crystal	system	method	remark	initial-state part of the Zn 2p shift (relative to the same atom without the defect) [eV]	final-state (screening) part of the Zn 2p shift (relative to the same atom without the defect) [eV]
amorphous Al2O3 on amorphous InGaZn4O7	Zn atom (bonded to 3 O at 1.95 to 2.15 Å and 1 C at 2.13 Å; bonded to the added C; 2.0 Å into the amorphous InGaZn4O7 from the interface) at C on O's site with added H (charge 0; spin moment 1 μB; 1.4 Å into the amorphous InGaZn4O7 from the interface) in a stack	PBEsol ΔSCF on HSE06 geometries	atoms' shifts narrowly missed their lab check; one small model of the interface; includes a wider rearrangement of the stack; atoms move off their sites	0.73	-0.63